Simulation summary

According to LAK on r²SCAN geometries, a Zn atom (neighbours O at 1.89, 1.93 and 2.14 Å; H at 1.67 Å; nearest metal Zn at 2.80 Å; 1.67 Å from the defect) at an O vacancy holding one H (charge -1; as H on metal; the missing O was bonded to 1 In and 2 Zn; nearest metals Zn at 1.2 Å, In at 1.9 Å, Zn at 2.1 Å, Ga at 3.1 Å and Zn at 3.7 Å) in a-InGaZnO4 at a low density of 5.53 g/cm³ (remark: such values missed their lab check; a learned potential made the glass; metals trap two of the electrons, and in HSE06 such forms are almost never as stable as charge +1; includes a lasting rearrangement of the glass) has a C_Q(⁶⁷Zn) of 23.2 MHz and an EFG asymmetry parameter η of 0.35.